DFT results

| compound | space group | case | theory | remark | result |
|---|---|---|---|---|---|
| the reaction Sc(CH3CH(CH2)CH3)Br2* → ScBr2* + CH3CH(CH2)CH3* on Al/Sc-terminated Al3Sc(111) | - | - | optB88-vdW//rev-vdW-DF2 | the same calculation in rev-vdW-DF2 missed its lab check | activation barrier from the adsorbed reactant 0.42 eV |
| amorphous SiO2 | - | one NO molecule | PBE0-D3(BJ) on r2SCAN+rVV10 geometries | not checked against measurements; a learned potential made the glass; the search can miss sites where the gas takes an electron or reacts | barrier to permeation (highest point of the easiest path through the glass, relative to the free gas, median over 5 cells) 0.68 eV; barrier to diffusion (highest point of the easiest path through the glass, relative to the lowest site, median over 5 cells) 0.94 eV |
| an O vacancy holding two H in amorphous In-Ga-Zn oxide (In:Ga:Zn = 3:1:1) | - | mean over sites | DD-PBE0 + transition-state theory with r2SCAN prefactors | a learned potential made the glass; not checked against measurements | log10 of the lowest-barrier hop's rate per second (charge 0, H moves among the metals, at 100 °C) 4.9; log10 of the lowest-barrier hop's rate per second (charge 0, H moves among the metals, at 250 °C) 7.3; log10 of the lowest-barrier hop's rate per second (charge 0, H moves among the metals, at 400 °C) 8.5 |
| clean (0001) surface of ruthenium | - | (1-ethyl-1,4-cyclohexadiene)(ethylbenzene)ruthenium adsorbed on a full inhibitor layer of bis(dimethylamino)dimethylsilane (bound by SiMe2(NMe2)2 → SiC6H17N2* + ½ H2; 1.9 per nm²), 1.57 nm² supercell, gas pressure 10 Pa | transition-state theory on rev-vdW-DF2//r2SCAN+rVV10 | not checked against measurements; with estimated vibrations | log10 of the equilibrium fractional coverage by the intact molecule, ignoring reactions (250 °C) -9.5 |
| AlN | - | complex of a H interstitial defect and C replacing N (H(i)–C(N)), charge -1, spin 1/2, about Cs symmetry, nucleus: Al with 4 N at 1.85 to 1.90 Å, 4.06 Å from the atom with the most spin, mean of 2 alike | r2SCAN on HSE06 geometries | this charge is never the stable one | quadrupole coupling eQVzz/h of ²⁷Al -2.91 MHz; net spin on the atom (in its Voronoi cell) 0.005 electrons |
| GaN | - | Ti interstitial defect (Ti(i)), chemical potentials referenced to the elemental phases | HSE06 | a lower state may be missing; a hybrid suits this metal reservoir poorly; not checked against measurements | formation energy with Fermi level in mid gap 3.18 eV; most stable charge with Fermi level in mid gap 3 e; formation energy with Fermi level at valence band top (charge +4) -2.27 eV; formation energy with Fermi level at valence band top (charge +3) -1.64 eV; formation energy with Fermi level at valence band top (charge +2) 0.25 eV; formation energy with Fermi level at valence band top (charge +1) 3.42 eV |
| gas-phase reaction SnMe2F2 → SnMe2F + F | - | - | a collision-limit estimate on PBE0-D3(BJ) | not checked against measurements | log10 of an upper bound on the high-pressure rate constant in s⁻¹ (200 °C) -36.9; log10 of an upper bound on the high-pressure rate constant in s⁻¹ (300 °C) -27.4; log10 of an upper bound on the high-pressure rate constant in s⁻¹ (400 °C) -20.7 |
| inverse spinel O4SnZn2 | P4122, tetragonal | Ca replacing Sn (CaSn) | DD-RSH-CAM | - | lowest stable charge -2 e |
| gaseous PtF6⁺ | - | quartet, cation of: platinum hexafluoride | ωB97X-D3(BJ) | - | zero-point energy 0.417 eV; lowest harmonic wavenumber 165 cm-1; highest harmonic wavenumber 782 cm-1 |
| alpha-Al2O3 | R-3c, rhombohedral | complex of N replacing O and C replacing O (NO–CO), charge +1, spin 1, about C1 symmetry, nucleus: Al with 5 O at 1.86 to 1.99 Å and 1 C at 2.02 Å, 2.02 Å from the atom with the most spin | PBEsol on HSE06 geometries | the ground state is unsure; the isotropic part lacks core polarization | isotropic ²⁷Al hyperfine coupling a 64.9 MHz; axial ²⁷Al hyperfine coupling b (A∥ = a + 2b) 6.88 MHz |
| the aqueous cleavage of the Si-Ge bond of SiH(OH)2-GeH3 (a cluster model of SiGe) by HF2⁻ | - | 3 further explicit waters, etchant at 1 mol/L, associative path | LC-ωPBE-D3(BJ)/SMD//B3LYP-D4 | this method missed its lab check; ωB97M-V's barriers for Ge and SiGe are far above those from measured etch rates | Gibbs energy barrier at 25 °C (largest rise from the reactants or any minimum reached first) 57.8 kJ/mol; log10 of the Eyring rate per bond in s⁻¹ (25 °C, 1 mol/L of etchant) 2.7 |
| In-Ga-Zn oxide (amorphous, 3:1:2 metal atomic ratio) | - | O atom (bonded to 2 In and 1 Ga at 1.87 to 2.36 Å), sample 3, generated by quenching, no defect introduced | r2SCAN | such values missed their lab check; a learned potential made the glass; the sign means little, as η is near 1 | quadrupole coupling C_Q of ¹⁷O 1.93 MHz; field-gradient asymmetry η 0.90 |
| gaseous AlF3(SMe2)⁻ | - | doublet, in loosely held pieces, anion of: (dimethyl sulfide)trifluoroaluminium | ωB97X-D3(BJ) | - | Hirshfeld charge on the Al atom 0.47 e; Hirshfeld charge on each F atom -0.35 e; Hirshfeld spin population on the Al atom 0.01; Hirshfeld spin population on each F atom 0.00 |
| La substituting for Hf in a stack of amorphous HfO2 sandwiched between TiN(001) electrodes, with 5.2 nm⁻² of excess O | - | distance to the outermost electrode plane 2.9 Å, interface 1, neighbours: 1 N, 7 O, sheet density 8.6×10¹³ cm⁻² | HSE06 | one site in one model | number of Bader electrons that the electrode gains from the defect -0.40; Bader charge of the La atom 2.22 e |
| tetragonal (P42/nmc) HfO2 with Y on 6.25% of the cation sites and compensating vacancies on 1.56% of the O sites | - | clamped to the polar phase's (111) plane at -3% biaxial strain, in its own lowest orientation, one quasi-random Hf30Y2O63 cell | r2SCAN+rVV10 | the tetragonal cell is distorted, and is tetragonal only on average | volume per cation site 34.03 Å³; mean in-plane stress (positive if tensile) 0.1 GPa |
| bare Cu(111) | - | N atom (bonded to 2 C, and to Cu of the surface) of intact adsorbed pyridine, coverage 1.14 per nm² | r2SCAN+rVV10 | - | bond length N-C 1.34 Å; bond length N-Cu (to the surface) 2.06 Å; height above the adsorbate-free surface's top heavy atom 2.2 Å |
| gas-phase reaction TiCl3(hmds) → TiCl3 + hmds | - | hmds: bis(trimethylsilyl)amido | PBE0-D3(BJ) | - | Ti-N distance to the leaving ligand in the reactant 1.827 Å; total Wiberg-Mayer bond order to the leaving ligand 1.21; relaxed force constant of the bond that breaks 351 N/m; Bader charge on the leaving ligand in the reactant -0.34 e; electronic dissociation energy to unrelaxed fragments 419 kJ/mol |
| reaction YOF(g) + e⁻ → YF⁻(g) + O(g) | - | - | CCSD(T)//ωB97X-D3(BJ) | not checked against measurements | thermochemical threshold energy at 0 K 5.78 eV |
| pristine iridium (111) substrate | - | Cl atom (bonded to 3 Ir of the surface) of reacted BCl3 (split into BCl2 (on Ir) and Cl (on Ir)), adsorbate coverage of 0.98 per nm² | PBEsol ΔSCF on r2SCAN+rVV10 geometries | not checked against measurements; other products may be lower | core-level Cl 2p3/2 binding-energy shift (relative to Cl bonded to B in gaseous BCl3, after adding the adsorbate-free surface's work function) -2.34 eV |
| monoclinic (P21/c) Hf0.5Zr0.5O2 with Y on 6.25% of the cation sites and compensating vacancies on 1.56% of the O sites | - | clamped to the polar phase's (111) plane at 0% biaxial strain, in its own lowest orientation, one quasi-random Hf15Zr15Y2O63 cell | HSE06 on r2SCAN+rVV10 geometries | not checked against measurements; the monoclinic phase is strongly distorted | highest filled level relative to the polar Pca21 film's (aligned at the anions) -0.08 eV; lowest empty level relative to the polar Pca21 film's (aligned at the anions) 0.44 eV |
| SiHN(CH3)2 adsorbed on the Mo(111) surface | - | - | r2SCAN+rVV10//rev-vdW-DF2 | the same calculation in rev-vdW-DF2 missed its lab check | formation energy (against CH4(g), NH3(g), SiH4(g) and H2(g)) -1.37 eV |
| O vacancy at the 180° domain wall on (010) in polar orthorhombic (Pca2₁) Hf0.5Zr0.5O2 | - | X2^- mode keeps its sign across the DW, polar layers unshifted, [001] layered cation ordering, q = +1, O_3c site at (0.25, 0.75, 0.25) in the nonpolar reference cell, 1 defect/53 Å² of DW, DW motion by O shifts inside the cation tetrahedra | r2SCAN+rVV10 | not checked against measurements | barrier for the same area of wall without the defect 0.141 eV |
| amorphous InGaZnO4 (cooled at 270 K/ps) | - | In atom (bonded to 5 O at 2.07 to 2.33 Å) (the lower in coupling of 2 such), defect-free, quenched sample 4 | LAK on r2SCAN geometries | such values missed their lab check, which had only other elements; a learned potential made the glass | quadrupole coupling C_Q of ¹¹⁵In 150 MHz |
| N vacancy near the interface of a Si3N4 layer on the polar faces of Al0.25Ga0.75N | - | interface 2, Al0.25Ga0.75N (000-1) (N face)/amorphous Si3N4, d = 5.3 Å into the Si3N4, site bonded to 3 Si atoms | r2SCAN | one site in one model; includes a wider rearrangement of the stack; not converged with the cell's size; the same calculation in HSE06 missed its lab check | effective correlation energy U (charge +2) -0.21 eV |